## In9Al3P2Sb10 (space group Cm, #8)
DFT-PBEsol results
In6PSb5–Al6PSb5 mixing energy (Pmm2 endmembers as reference): 1.993 meV per atom

## Al4In2PSb5 (space group Aem2)
BEEF-vdW results
remark: doubtful: it includes the strain energy of another functional's geometry
In6PSb5–Al6PSb5 mixing energy (Pmm2 endmembers as reference): 6.231 meV per atom

## InAl11P2Sb10 (space group Amm2, #38)
hybrid DFT (HSE06) results
remark: doubtful: it includes the strain energy of another functional's geometry
In6PSb5–Al6PSb5 mixing energy (Pmm2 endmembers as reference): -0.317 meV per atom